Calculated properties

Crystal, Symmetry, experimental value, Method, n_PBEsol, Optical birefringence from the PBEsol functional
La1 Na1 Se4 Sn1, No. 40, -, "PBEsol, on the structure from r2SCAN+rVV10, of the electrons alone, at long wavelengths", 2.810, 0.061
alpha-GeSe, Pnma, refractive index = 4.25 (at 589 nm), "PBEsol, on the structure from r2SCAN+rVV10, of the electrons alone", 4.202, 0.150